When an In atom (neighbours O at 2.08, 2.08, 2.17, 2.21, 2.22 and 2.48 Å; nearest metal Ga at 3.02 Å; 3.45 Å from the defect) at an O vacancy holding one H (charge 0; as H on metal; the missing O was bonded to 2 In and 1 Ga; nearest metals Ga at 2.0 Å, In at 2.3 Å, In at 2.9 Å, Ga at 3.0 Å and In at 3.5 Å) in a-InGaZnO4 (low density, 5.24 g/cc) is calculated with HSE06 on r²SCAN geometries (remark: a learned potential made the glass; it may ionize in a larger cell; this form is never the stable one in HSE06), the s-projected atomic spin population (PAW sphere) is 0.007 electrons, the p-projected spin density integrated over the atomic PAW sphere is 0.002 electrons and the d contribution to the atomic spin moment inside the PAW sphere is 0.000 electrons. We ran HSE on germanium on the zirconium site next to lanthanum on the zirconium site in monoclinic ZrO2 [P21/c] (charge 0, spin 1/2, about C1 symmetry, nucleus: La with 7 O at 2.24 to 2.52 Å, part of the defect, 4.46 Å from the atom with the most spin) (remark: a lower, rearranged state exists; the isotropic part lacks core polarization) and found that its ¹³⁹La A-tensor principal component (smallest in magnitude) is 40.6 MHz, its lanthanum-139 principal hyperfine constant A2 (second largest in magnitude) is 41.0 MHz and its lanthanum-139 principal hyperfine constant Azz (largest in magnitude) is 85.2 MHz. When a single Al adatom on bare rutile TiO2(110) is calculated with transition-state theory on r²SCAN+rVV10 (remark: this method missed its lab check on barriers; the adatom is metastable, as it's lower once it enters or rearranges the surface; may depend on the cell and k-mesh; depends on the slab's thickness), the k_hop per path along the easiest direction (T = 25 °C) is 72 s⁻¹, the k_hop per path along the easiest direction (T = 100 °C) is 19000 s⁻¹, the k_hop per path along the easiest direction (T = 250 °C) is 1.2e+07 s⁻¹ and the k_hop per path along the easiest direction (T = 400 °C) is 4.2e+08 s⁻¹. When dissociation of adsorbed Pt(cyclo[CH2CH2CHCHCH2CHCHCH]) into Pt* and cyclo[CH2CH2CHCHCH2CHCHCH]* on Pt(111) is calculated with optB88-vdW//rev-vdW-DF2 (remark: this method puts whole depositions too far uphill), the ΔE of reaction with adsorbates at infinite separation is 0.56 eV. We ran r²SCAN on zirconium on the gallium site next to hydrogen in an interstitial position in beta-Ga2O3 (net charge 0, at the Ga lattice position having 6 O atoms 1.94 to 2.07 Å away) (remark: such values missed their lab check) and found that its O 1s binding-energy shift from the defect-free crystal in the initial-state approximation (average of 2 atoms 3.5 Å from the defect center) is -0.02 eV and its O 1s binding-energy shift from the defect-free crystal in the initial-state approximation (average of 2 atoms 5.4 Å from the defect center) is 0.14 eV. We ran LAK on r²SCAN geometries on an O atom (bonded to 2 Ga and 1 Zn; 3.64 Å from the defect) at interstitial H (charge -1; as a hydroxyl; nearest metals Ga at 2.4 Å, Ga at 2.7 Å, Ga at 2.7 Å, In at 2.7 Å and In at 2.8 Å) in In-Ga-Zn oxide (amorphous, 1:3:2 metal atomic ratio) (remark: such values missed their lab check; a learned potential made the glass; metals trap two of the electrons, and in HSE06 such forms are almost never as stable as charge +1) and found that its oxygen-17 quadrupolar coupling C_Q is 4.30 MHz. When a substrate-free Hf0.5Zr0.5O2 film 6 cation layers thick, cut parallel to the (101) plane of the tetragonal P42/nmc crystal (Miller indices for a 3.6 × 3.6 × 5.2 Å cell, alternating Hf and Zr planes, unpassivated, 2 Sc_Hf + 1 V_O per 45 Å² cell, dopants in the subsurface cation layer) is calculated with r²SCAN on r²SCAN+rVV10 geometries (remark: the same calculation in r2SCAN+rVV10 missed its lab check; the doped film is only metastable; the doped film is only metastable with the dopants in the middle; includes a rearrangement of a face with the dopants in the middle), the segregation energy relative to the film centre, negative if favourable is -0.498 eV per Sc. When the band of the symmetric C-H stretch of CH3 bonded to N (6 modes per cell) at the reacting site after the step Mg-O-H* + Hf(NMe2)4 → Mg-O-Hf(NMe2)3* + HNMe2 (earlier: MgCp2 binds at O-H and loses Cp as CpH, then H2O replaces the grafted group's Cp with OH, releasing CpH) on (101)-oriented alpha-cristobalite SiO2 with 4.9 Q3 Si-OH surface sites per nm² (simulation cell of 1.6 nm²) is calculated with r²SCAN+rVV10 (remark: the product may have lower forms), the average length of the bonds undergoing the stretching vibration is 1.100 Å and the k∥ (Cartesian, interatomic, along the bond) is 27.7 eV/Å². When a C atom (in C9H21O3Ti; bonded to 3 H and C; C-C 1.51 Å; one of 4 alike) of the adsorbed product of the step Ti(OiPr)4 → Ti(OiPr)3* + OiPr* on pristine (10-10)-oriented slab of wurtzite-phase ZnO (adsorption density 0.75 nm⁻²) is calculated with HSE06 ΔSCF on r²SCAN+rVV10 geometries (remark: not checked against measurements; the product may have lower forms), the core-level C 1s binding-energy shift (relative to C bonded to 3 H and C in gaseous Ti(OiPr)4) is -0.19 eV. We ran LAK on r²SCAN geometries on an In atom (with a share of the trapped electrons; neighbours O at 2.23, 2.33, 2.41 and 2.53 Å; nearest metal Ga at 3.05 Å; 3.9 Å from the defect) at interstitial H (charge -1; as a hydroxyl; nearest metals Ga at 2.3 Å, Ga at 2.5 Å, Ga at 2.5 Å, Ga at 2.6 Å and Ga at 2.7 Å) in amorphous In-Ga-Zn oxide (In:Ga:Zn = 1:4:1) (remark: such values missed their lab check, which had only other elements; a learned potential made the glass; it may ionize in a larger cell; metals trap two of the electrons, and in HSE06 such forms are almost never as stable as charge +1) and found that its ¹¹⁵In nuclear quadrupole coupling constant (C_Q) is -239 MHz and its EFG tensor asymmetry is 0.28. When the dissociation of SiHCl3* into SiCl3* and H* on the Si-terminated NbSi2(10-12) surface precovered with 13.7 Si atoms/nm² (A = 1.53 nm²) is calculated with harmonic transition-state theory on RPBE//rev-vdW-DF2 (remark: the layer has a lower arrangement that the search missed; the surface itself rearranges; may be too fast, as any rise to the separated fragments isn't counted), the log10 of the reaction probability per gas-surface collision at 300 °C is -12.9. When an O atom (bonded to 3 In and 1 Zn; 3.93 Å from the defect) at an O vacancy holding one H (charge +1; as H on metal; the missing O was bonded to 1 In, 1 Ga and 1 Zn; nearest metals In at 1.7 Å, Zn at 2.1 Å, Ga at 2.4 Å, In at 3.2 Å and In at 3.4 Å) in In-Ga-Zn oxide (amorphous, 2:3:1 metal atomic ratio) is calculated with HSE06 on r²SCAN geometries (remark: such values missed their lab check; a learned potential made the glass; includes a lasting rearrangement of the glass), the oxygen-17 quadrupolar coupling C_Q is -4.18 MHz. We ran rev-vdW-DF2 on an ordered monolayer of the phosphonic acid C4H11O3P (R-PO(OH)2 → RPO3H* + ½ H2, R = butyl) on bare CoSi2(111), ending in a Si-Co-Si trilayer (packing density 3.28 molecules/nm², 2 per supercell) (remark: this kind of calculation missed its lab check; such tilts were far too large; a proton has passed between the heads, so the equation gives their average form; includes a rearrangement of the surface) and found that its mean chain tilt from the substrate normal is 52.5 °. We ran r²SCAN on an In atom (bonded to 5 O; to 6 O without the defect; 3.54 Å from the defect) at an O vacancy with one H 2.8 Å away (charge -1; as H on metal; the missing O was bonded to 3 In; the metals nearest to the vacant site are In at 1.9 Å, In at 2.0 Å, In at 2.5 Å, In at 3.1 Å and In at 3.2 Å) in In-Ga-Zn oxide (amorphous, 4:2:3 metal atomic ratio) (remark: not checked against measurements; a learned potential made the glass; metals trap two of the electrons, and in HSE06 such forms are almost never as stable as charge +1; without the cell's charged background, about 0.2 eV higher per unit of positive charge; with the core hole its sign may differ) and found that its initial-state indium 1s core-electron binding energy minus its mean value in the film without defects is -0.11 eV and its defect-induced initial-state shift in the In 1s binding energy of the same atom is -0.09 eV. When strontium on the hafnium site next to titanium on the hafnium site in ZrHfO4 [Pc] (polar orthorhombic phase, Hf and Zr in alternate (001) planes, charge -1, spin 1/2, about C1 symmetry, nucleus: Zr with 7 O at 2.02 to 2.30 Å, 3.97 Å from the atom with the most spin) is calculated with r²SCAN on HSE06 geometries (remark: this charge is never the stable one; the isotropic part lacks core polarization; in a test radical the isotropic part was over 25% off the all-electron value), the anisotropic component (A∥ − A_iso)/2 of the ⁹¹Zr hyperfine tensor is -5.61 MHz. We ran HSE on manganese on the gallium site next to phosphorus on the nitrogen site in wurtzite GaN (charge +2, spin 1, about C3v symmetry, nucleus: Ga with 4 N at 1.91 to 2.02 Å, 2.96 Å from the atom with the most spin, mean of 3 alike) (remark: the isotropic part lacks core polarization) and found that its ⁶⁹Ga principal hyperfine coupling constant (smallest in magnitude) is 27.6 MHz, its intermediate-magnitude principal value of the ⁶⁹Ga hyperfine tensor is 28.3 MHz and its ⁶⁹Ga principal hyperfine coupling constant (largest in magnitude) is 35.5 MHz. When a Zn atom (neighbours O at 1.87, 1.93 and 2.15 Å; H at 1.54 Å; nearest metal Zn at 2.83 Å; 1.54 Å from the defect) at an O vacancy with one H 3.6 Å away (charge -1; as H on metal; the missing O was bonded to 1 In and 3 Zn; the metals nearest to the vacant site are In at 2.0 Å, Zn at 2.1 Å, In at 2.4 Å, In at 2.6 Å and Zn at 3.1 Å) in a-InZnO (In:Zn = 1:1) is calculated with r²SCAN ΔSCF (remark: not checked against measurements; a learned potential made the glass; it may ionize in a larger cell; metals trap two of the electrons, and in HSE06 such forms are almost never as stable as charge +1; without the cell's charged background, about 0.2 eV higher per unit of positive charge), the ΔBE(Zn 2p) relative to the Zn mean in the defect-free film is 0.17 eV. When a Ga atom (bonded to 4 O; 2.79 Å from the defect) at interstitial H (charge +1; as a hydroxyl; nearest metals Ga at 2.4 Å, Zn at 2.5 Å, Ga at 2.8 Å, Zn at 2.9 Å and Ga at 3.1 Å) in In-Ga-Zn oxide (amorphous, 3:2:1 metal atomic ratio) is calculated with r²SCAN (remark: such values missed their lab check; a learned potential made the glass; the sign means little, as η is near 1), the NQCC C_Q for Ga-71 is -8.3 MHz and the EFG tensor asymmetry is 0.96. When an O atom (bonded to 3 In and 1 Ga at 1.95 to 2.30 Å) in a-InGaO (In:Ga = 2:1) (pristine, quenched model 4) is calculated with LAK on r²SCAN geometries (remark: such values missed their lab check; a learned potential made the glass), the oxygen-17 quadrupolar coupling C_Q is 2.56 MHz. We ran PBEsol ΔSCF on r²SCAN+rVV10 geometries on an O atom (bonded to C and Ru, and to Ru of the surface; O-C 1.39 Å, O-Ru 2.08 Å, O-surface Ru 2.04 Å) of intact adsorbed Ru(acac)3 on bare (0001)-oriented ruthenium surface (adsorption density 0.63 nm⁻²) (remark: not checked against measurements; partly dissociated, with a bond stretched by over 18%) and found that its shift in O 1s core ionisation energy (binding energy plus adsorbate-free surface work function) relative to oxygen attached to 2 H in H2O gas is -3.27 eV. We ran ωB97M-V/SMD//B3LYP-D4 on the oxidation of the Si-Si bond in the silicon cluster model Si(SiH3)3-SiH3 by aqueous H2O2/NH3 (stepwise oxidation mechanism, with 3 additional explicit waters, etchant as a preformed complex at 1 M) (remark: this method missed its lab check; the vibrations don't confirm a saddle) and found that its electronic energy of transition state 1 (silicon–oxygen bond formation) referenced to the infinitely separated reactants is -7.3 kJ mol⁻¹. We ran r²SCAN+rVV10 on a shorted capacitor of polar (Pca21) ZrO2 (111) between Ru(0001) electrodes (8 cation planes thick, hcp Ru strained to fit the film, abrupt single-domain model, polarization counted from cubic fluorite, planes counted from the interface that the polarization points away from) (remark: not checked against measurements) and found that its local density of states at the Fermi energy in cation plane 1 is 0.088 per eV per cation, its local density of states at the Fermi energy in cation plane 2 is 0.0047 per eV per cation, its local density of states at the Fermi energy in cation plane 3 is 0.00025 per eV per cation, its local density of states at the Fermi energy in cation plane 4 is 1.7e-05 per eV per cation, its local density of states at the Fermi energy in cation plane 5 is 1.6e-05 per eV per cation and its local density of states at the Fermi energy in cation plane 6 is 0.00031 per eV per cation. We ran r²SCAN + transition-state theory on H interstitial in an amorphous In-W mixed oxide (In:W = 14:1 by moles of metal) (model 1 (156 atoms/cell)) (remark: a learned potential made the glass; the activation energy is too high, to judge by measurements on In-Ga-Zn oxides) and found that its log10 diffusion coefficient (cm²/s) of the defect with charge +1 at T = 100 °C is -18.9, its log10 diffusion coefficient (cm²/s) of the defect with charge +1 at T = 200 °C is -15.3 and its log10 diffusion coefficient (cm²/s) of the defect with charge +1 at T = 300 °C is -12.9. We ran HSE on an O atom (bonded to 1 H at 0.96 Å, 1 Ga at 1.85 Å and 1 Zn at 2.10 Å; bonded to the added H; 1.9 Å into the amorphous InGa3Zn2O8 from the interface) at a Ga vacancy with added H (charge -2; 1.6 Å into the amorphous InGa3Zn2O8 from the interface) in a stack of amorphous Al2O3 on amorphous InGa3Zn2O8 (remark: one small model of the interface; includes a wider rearrangement of the stack; atoms move off their sites) and found that its ground-state IAO charge of O is -0.83 e.